Computed values

Ca₂PbI₆ (R3̄m) by r²SCAN+rVV10 -> electron effective mass for density of states calculations 0.64 m₀, effective density of states at the conduction band edge at room temperature 1.3e+19 cm⁻³, ΔE to next CB 0.70 eV, mh 2.8 m₀, valence-band density-of-states effective mass 5.6 m₀, effective DOS Nv (T = 300 K) 3.3e+20 cm⁻³
β′-Mg₉Si₅ by HSE06 -> electron effective mass for density of states calculations 0.50 m₀, effective density of states at the conduction band edge at room temperature 9e+18 cm⁻³, mh 0.26 m₀, minimum hole effective mass over all directions 0.10 m₀, mh* in the heaviest direction 0.98 m₀, valence-band density-of-states effective mass 0.45 m₀
C₄H₂₂Cl₃O₁₀Pr (P1̄) by r²SCAN+rVV10 -> electron effective mass for density of states calculations 0.67 m₀, effective density of states at the conduction band edge at room temperature 1.4e+19 cm⁻³, ΔE to next CB 0.89 eV, mh 8.4 m₀, valence-band density-of-states effective mass 7.5 m₀, effective DOS Nv (T = 300 K) 5.1e+20 cm⁻³
C10H18O4 (P-1) by r²SCAN+rVV10 -> electron effective mass for density of states calculations 3.3 m₀, effective density of states at the conduction band edge at room temperature 1.5e+20 cm⁻³, ΔE to next CB 0.47 eV, mh 33 m₀, valence-band density-of-states effective mass 22 m₀, effective DOS Nv (T = 300 K) 2.7e+21 cm⁻³